{"compound": "interstitial C at the Σ5 (310)[001] symmetric tilt grain boundary in fluorite NiSi2", "system": "energetically preferred site, 0.92 nm² of boundary area per solute atom", "method": "r2SCAN", "shortest C-Si distance from the solute [Å]": 1.90, "shortest C-Ni distance from the solute [Å]": 2.09, "Bader charge of the C solute [e]": -2.60, "Voronoi volume of the C solute [Å³]": 9.9}